At the r2SCAN+rVV10 level, Te substituting for I (site 2 of 4) in MoI3 in Pmmn (1 in 24) shows a total magnetization of the cell of 1 μ_B.

According to PBEsol+D3(BJ), a substitutional Se impurity at the Ge site in inverse perovskite Sr₃GeO in Pnma, no. 62 (1 out of 8) (remark: doubtful) has a total magnetization of the cell of 0.180 μ_B and a maximum local spin moment of 0.023 μ_B.